CoSbSe (space group #31) by r2SCAN meta-GGA → density 7.74 g/cm³, energy above competing phases -46 meV/atom, cohesive energy 3.57 eV/atom [experiment: CoSbSe (marcasite type, Pnnm): density 7.68 g/cm³ (298 K, X-ray density)]
Rb3V3O8 (space group P-3m1) by r2SCAN meta-GGA → density 4.06 g/cm³, energy above competing phases 2 meV/atom, cohesive energy 5.31 eV/atom
BClS (space group #38) by rev-vdW-DF2 → density 1.99 g/cm³, energy above competing phases 54 meV/atom
AuCs2F6Hg (space group #139) by r2SCAN meta-GGA → density 6.48 g/cm³, energy above competing phases 50 meV/atom, cohesive energy 3.09 eV/atom